First-principles data

r²SCAN run on low-density amorphous structure of InGaZnO₄ at 4.75 grams per cubic centimetre, Ga atom (neighbours O at 1.84, 1.86, 1.91 and 1.94 Å; nearest metal Ga at 2.81 Å; 3.99 Å from the defect) at an O vacancy (charge +1; the missing O was bonded to 1 Ga and 2 Zn; nearest metals Ga at 1.8 Å, Zn at 2.6 Å, Zn at 2.8 Å, In at 3.0 Å and Ga at 3.7 Å) (remark: not checked against measurements; a learned potential made the glass; this method's Ga and In couplings were 30 to 70% too small in two measured radicals; the isotropic part lacks core polarization; this form is never the stable one in HSE06) finished: ⁶⁹Ga Fermi-contact hyperfine constant = 33.4 MHz, ⁶⁹Ga principal HFCC (smallest in magnitude) = 32.1 MHz, intermediate-magnitude ⁶⁹Ga A-tensor principal component = 33.2 MHz, ⁶⁹Ga hyperfine principal value (largest in magnitude) = 35.0 MHz
r²SCAN run on amorphous Ga2O3, Ga atom (neighbours O at 1.86, 1.88, 1.88 and 1.90 Å; nearest metal Ga at 2.89 Å; 4.12 Å from the defect) at an O vacancy holding one H (charge 0; as H on metal; the missing O was bonded to 2 Ga; nearest metals Ga at 1.2 Å, Ga at 2.2 Å, Ga at 3.2 Å, Ga at 3.5 Å and Ga at 3.5 Å) (remark: not checked against measurements; a learned potential made the glass; this method's Ga and In couplings were 30 to 70% too small in two measured radicals; the isotropic part lacks core polarization; this form is never the stable one in HSE06) finished: ⁶⁹Ga Fermi-contact hyperfine constant = 100 MHz, ⁶⁹Ga principal HFCC (smallest in magnitude) = 97.0 MHz, intermediate-magnitude ⁶⁹Ga A-tensor principal component = 97.0 MHz, ⁶⁹Ga hyperfine principal value (largest in magnitude) = 106 MHz
HSE06 on r2SCAN geometries run on amorphous ternary oxide containing gallium and zinc in a mole ratio of 1 to 5, Ga atom (neighbours O at 1.80, 1.81 and 1.87 Å; nearest metal Ga at 2.67 Å; 1.4 Å from the defect) at an O vacancy (charge +1; the missing O was bonded to 2 Ga and 1 Zn; nearest metals Ga at 1.4 Å, Ga at 1.7 Å, Zn at 2.6 Å, Zn at 3.1 Å and Zn at 3.2 Å) (remark: not checked against measurements; a learned potential made the glass; the structure isn't a minimum in HSE06; this method's Ga and In couplings were 30 to 70% too small in two measured radicals; the isotropic part lacks core polarization; this form is never the stable one in HSE06) finished: ⁶⁹Ga Fermi-contact hyperfine constant = 657 MHz, ⁶⁹Ga principal HFCC (smallest in magnitude) = 593 MHz, intermediate-magnitude ⁶⁹Ga A-tensor principal component = 597 MHz, ⁶⁹Ga hyperfine principal value (largest in magnitude) = 780 MHz
HSE06 on r2SCAN geometries run on amorphous In-Ga-Zn oxide (In:Ga:Zn = 1:3:6), Ga atom (neighbours O at 1.82, 1.82 and 1.82 Å; nearest metal Zn at 2.97 Å; 1.83 Å from the defect) with the most spin in its sphere at an O vacancy (charge +1; the missing O was bonded to 1 Ga and 3 Zn; nearest metals Ga at 1.8 Å, Zn at 1.9 Å, Zn at 2.3 Å, Zn at 2.7 Å and Zn at 3.0 Å) (remark: not checked against measurements; a learned potential made the glass; this method's Ga and In couplings were 30 to 70% too small in two measured radicals; the isotropic part lacks core polarization; this form is never the stable one in HSE06) finished: ⁶⁹Ga Fermi-contact hyperfine constant = 1082 MHz, ⁶⁹Ga principal HFCC (smallest in magnitude) = 1020 MHz, intermediate-magnitude ⁶⁹Ga A-tensor principal component = 1022 MHz, ⁶⁹Ga hyperfine principal value (largest in magnitude) = 1203 MHz
HSE06 on r2SCAN geometries run on amorphous ternary oxide containing gallium and zinc in a mole ratio of 5 to 1, Ga atom (neighbours O at 1.82, 1.85, 1.93 and 2.12 Å; nearest metal Ga at 2.78 Å; 1.74 Å from the defect) with the most spin in its sphere at an O vacancy (charge +1; the missing O was bonded to 2 Ga and 1 Zn; nearest metals Ga at 1.6 Å, Ga at 1.7 Å, Zn at 2.2 Å, Ga at 2.9 Å and Ga at 3.2 Å) (remark: not checked against measurements; a learned potential made the glass; this method's Ga and In couplings were 30 to 70% too small in two measured radicals; the isotropic part lacks core polarization; this form is never the stable one in HSE06) finished: ⁶⁹Ga Fermi-contact hyperfine constant = 1262 MHz, ⁶⁹Ga principal HFCC (smallest in magnitude) = 1217 MHz, intermediate-magnitude ⁶⁹Ga A-tensor principal component = 1220 MHz, ⁶⁹Ga hyperfine principal value (largest in magnitude) = 1347 MHz
LAK on r2SCAN geometries run on amorphous ternary oxide containing gallium and zinc in a mole ratio of 1 to 1, Ga atom (neighbours O at 1.86, 1.87, 1.91 and 2.01 Å; nearest metal Zn at 2.91 Å; 5.91 Å from the defect) at an O vacancy holding one H (charge 0; as H on metal; the missing O was bonded to 2 Ga and 1 Zn; nearest metals Ga at 1.8 Å, Zn at 2.0 Å, Ga at 2.9 Å, Zn at 3.0 Å and Zn at 3.1 Å) (remark: not checked against measurements; a learned potential made the glass; the isotropic part lacks core polarization; this form is never the stable one in HSE06) finished: ⁶⁹Ga Fermi-contact hyperfine constant = 50.7 MHz, ⁶⁹Ga principal HFCC (smallest in magnitude) = 48.2 MHz, intermediate-magnitude ⁶⁹Ga A-tensor principal component = 48.4 MHz, ⁶⁹Ga hyperfine principal value (largest in magnitude) = 55.5 MHz
r²SCAN run on amorphous In-Ga oxide (In:Ga = 1:5), Ga atom (neighbours O at 1.81, 1.85 and 1.88 Å; nearest metal Ga at 2.99 Å; 1.68 Å from the defect) with the most spin in its sphere at an O vacancy (charge +1; the missing O was bonded to 1 In and 2 Ga; nearest metals Ga at 1.6 Å, Ga at 1.7 Å, In at 2.6 Å, Ga at 3.3 Å and In at 3.7 Å) (remark: not checked against measurements; a learned potential made the glass; this method's Ga and In couplings were 30 to 70% too small in two measured radicals; the isotropic part lacks core polarization; this form is never the stable one in HSE06) finished: ⁶⁹Ga Fermi-contact hyperfine constant = 1850 MHz, ⁶⁹Ga principal HFCC (smallest in magnitude) = 1780 MHz, intermediate-magnitude ⁶⁹Ga A-tensor principal component = 1781 MHz, ⁶⁹Ga hyperfine principal value (largest in magnitude) = 1989 MHz
LAK on r2SCAN geometries run on amorphous ternary oxide containing indium and gallium in a mole ratio of 1 to 1, Ga atom (neighbours O at 1.83, 1.85, 1.85 and 1.88 Å; nearest metal Ga at 3.08 Å; 5.22 Å from the defect) at an O vacancy (charge +1; the missing O was bonded to 3 In; nearest metals In at 2.0 Å, In at 2.1 Å, In at 2.5 Å, Ga at 3.4 Å and In at 3.4 Å) (remark: not checked against measurements; a learned potential made the glass; the isotropic part lacks core polarization; this form is never the stable one in HSE06) finished: ⁶⁹Ga Fermi-contact hyperfine constant = 26.5 MHz, ⁶⁹Ga principal HFCC (smallest in magnitude) = 24.9 MHz, intermediate-magnitude ⁶⁹Ga A-tensor principal component = 25.1 MHz, ⁶⁹Ga hyperfine principal value (largest in magnitude) = 29.5 MHz